Compound & Symmetry & Case & Theory & Remark & Result \\
\hline
dissociation of adsorbed Al(C$_{2}$H$_{5}$)$_{3}$ into adsorbed Al(C$_{2}$H$_{5}$)$_{2}$ and C$_{2}$H$_{5}$ on the Al/Ni-terminated NiAl(110) surface bearing 2.1 PF$_{3}$ per nm² & - & cell cross-section 0.94 nm^2 & rev-vdW-DF2 & this method missed its lab check on clean surfaces' barriers & transition-state energy relative to the adsorbed reactant 0.06 eV; transition-state energy referenced to the vapour-phase reactant -1.05 eV; E$_{TS}$(covered) − E$_{TS}$(clean), both relative to the gas phase -0.07 eV \\
V solute atom at a CSL interface of Cu(111) and Ru(0001) & - & lowest-energy site, 1 solute atom per 0.72 nm², 13:12 coincidence of surface unit cells, 16.1° in-plane rotation, Ru strained by -2.7% and -2.7% & r2SCAN meta-GGA & an idealized interface, with no sites tried inside the Ru & nearest Ru neighbor distance of the V solute 2.32 Å; nearest Cu neighbor distance of the V solute 2.48 Å; net Bader charge of the V solute 1.07 e; Hirshfeld magnetic moment of the V solute 0.00 μ_B; volume of the Voronoi polyhedron around the V solute 12.3 Å³ \\
gaseous TiOF & - & name: fluorooxotitanium & binary-encounter-Bethe (BEB) theory on G0W0 levels//ωB97X-D3(BJ) & not checked against measurements & maximum total electron-impact ionization cross section 7.08 Å²; energy of the electron-impact ionisation cross-section maximum 96 eV \\
yttrium-doped tetragonal HfO$_{2}$ (space group P42/nmc) with Y on 12.5% of its cation sites and compensating vacancies on 3.12% of its O sites & - & in-plane cell vectors of the polar phase's (001) plane scaled by -2% biaxial strain, own orientation of lowest energy, one special quasi-random Hf$_{28}$Y$_{4}$O$_{62}$ cell & r2SCAN+rVV10 & not checked against measurements; the tetragonal cell is distorted, and is tetragonal only on average & mean optical dielectric constant 4.63 \\
MgZnSe2 & P-4m2 & Sr on Zn's site, an ordered alloy & HSE06 hybrid DFT & - & nearest-neighbor Sr-Se distance (charge state 0) 2.86 Å; displacement of Sr from the lattice site in charge state 0 0.01 Å \\
a-InGaZnO (In:Ga:Zn = 3:1:2) & - & Zn atom (bonded to 4 O; to 5 O without the defect; 2.07 Å from the defect) at an O vacancy holding one H (charge -1; as H on metal; the missing O was bonded to 1 In and 3 Zn; nearest metals Zn at 1.7 Å, Zn at 1.9 Å, In at 2.0 Å, Zn at 2.1 Å and Zn at 3.3 Å) & r2SCAN meta-GGA & such values missed their lab check; a learned potential made the glass; it may ionize in a larger cell; metals trap two of the electrons, and in HSE06 such forms are almost never as stable as charge +1 & ⁶⁷Zn quadrupolar coupling constant C_Q -15.6 MHz; EFG tensor asymmetry 0.87 \\
isolated Cr adatom on F-passivated Si(111) with one F per top-layer Si atom & - & - & HSE06+D3(BJ)//r2SCAN+rVV10 & the same calculation in r2SCAN+rVV10 missed its lab check on metal adatoms; the program warned about an electronic state; an idealized termination & adsorption energy relative to the free atom (negative = bound) -1.282 eV \\
wurtzite GaN & - & Cd-B pair ($\mathrm{Cd_{Ga}}$–$\mathrm{B_{Ga}}$), charge 0, spin 1/2, about C1 symmetry, nucleus: Cd with 4 N at 2.14 to 2.35 Å, part of the defect, 2.35 Å from the atom with the most spin & DD-PBE0 on HSE06 geometries & the isotropic part lacks core polarization & A$_{iso}$(¹¹¹Cd) 346 MHz; b(¹¹¹Cd) [A∥ = a + 2b] -39.0 MHz \\
zinc-blende CdS & - & Bi substitutional on Cd & DD-RSH-CAM & - & nearest-neighbor Bi-S distance (charge state +2) 2.58 Å; displacement of Bi from the lattice site in charge state +2 0.04 Å; nearest-neighbor Bi-S distance (charge state +1) 2.65 Å; displacement of Bi from the lattice site in charge state +1 0.10 Å \\
regular Si-Si bond with added H and F near the interface of SiO2 on Si0.75Ge0.25(001) strained to Si & - & depth in Si$_{0.75}$Ge$_{0.25}$ = 1.6 Å, relative to interface 1 & HSE06 hybrid DFT & one site in one model; one charge is only metastable; its depth differs with its charge; this method missed its lab check & (+1/0) charge transition level above the VBM of Si$_{0.75}$Ge$_{0.25}$ -0.53 eV \\
amorphous HfO2 with 6.7 OH per nm² & - & surface Hf atom (bonded to 6 O, and to Cl of the adsorbate; 3.2 Å below the adsorbate-free surface's top heavy atom) beside reacted SiMeCl3 (split into CH3Cl2Si (on O) and Cl (on Hf)), coverage 0.84 per nm² & PBEsol ΔSCF on r2SCAN+rVV10 geometries & its lab check passed, but had no case like this; one small patch, and a learned potential made the glass; its calibration, in a metal, may not carry over; other products may be lower; less sure for a transition metal in a compound & Hf 4f7/2 binding energy (referenced to the vacuum level of the adsorbate-free surface, calibrated to one measured line) 20.44 eV \\
amorphous Ga-Zn oxide (Ga:Zn = 1:1) & - & Ga atom (with a share of the trapped electrons; neighbours O at 1.87, 1.93 and 2.02 Å; nearest metal Zn at 2.50 Å; 1.72 Å from the defect) at an O vacancy holding one H (charge -1; as H on metal; the missing O was bonded to 2 Ga and 1 Zn; nearest metals Zn at 1.7 Å, Ga at 1.7 Å, Ga at 2.1 Å, Zn at 3.4 Å and Ga at 3.5 Å) & r2SCAN meta-GGA & not checked against measurements; a learned potential made the glass; metals trap two of the electrons; without the cell's charged background, about 0.2 eV higher per unit of positive charge; with the core hole its sign may differ & initial-state Ga 1s core-level binding energy shift relative to the Ga average in the defect-free film -0.31 eV; Ga 1s binding energy shift without final-state effects, relative to the same atom in the absence of the defect -0.37 eV \\
baddeleyite (ZrO$_{2}$) & - & F-Sr pair ($\mathrm{F_{i}}$–$\mathrm{Sr_{Zr}}$), charge -3, atom: Sr with 7 O at 2.32 to 2.52 Å and 1 F at 2.49 Å, part of the defect & HSE06 ΔSCF on r2SCAN geometries & such values missed their lab check, which had only other elements & Sr 3d binding energy minus that of strontium substituting for zirconium in charge state -2 0.14 eV \\
Mg$_{3}$CdTe$_{4}$ & #215 & Pt interstitial, ordered alloy & r2SCAN+rVV10 with HSE06 band edges & a lower state may be missing; spin-orbit coupling matters here, and is left out; less sure for a partly filled d or f shell; the host's gap may be too narrow & (0/+) charge transition level above the VBM 0.72 eV; (0/+) charge transition level below the CBM 2.03 eV \\
H diffusion into the Co/Si-terminated CoSi$_{2}$(110) surface & - & adsorbed hydrogen at 9.9 atoms/nm² (8 per cell), the least strongly bound atom going from its preferred site ≤2.15 Å deep on to the preferred site 2.15–4.3 Å deep, co-adsorbates left on the surface, classical hopping without tunneling & rev-vdW-DF2 + harmonic transition-state theory & not checked against measurements & log₁₀ k (T = 200 °C, k in s⁻¹) 10.0; log₁₀ k (T = 300 °C, k in s⁻¹) 10.6; log₁₀ k (T = 400 °C, k in s⁻¹) 10.9 \\
a-InGaZnO (In:Ga:Zn = 2:1:2) & - & O atom (bonded to 1 In, 1 Ga and 1 Zn; 3.60 Å from the defect) at an O vacancy with one H 3.2 Å away (charge -1; as H on metal; the missing O was bonded to 1 In, 1 Ga and 2 Zn; the metals nearest to the vacant site are Ga at 1.5 Å, In at 1.9 Å, Zn at 2.2 Å, In at 3.0 Å and In at 3.6 Å) & r2SCAN meta-GGA & such values missed their lab check; a learned potential made the glass; metals trap two of the electrons, and in HSE06 such forms are almost never as stable as charge +1 & ¹⁷O quadrupole coupling C_Q (eQV_zz/h) 4.78 MHz; EFG tensor asymmetry 0.85 \\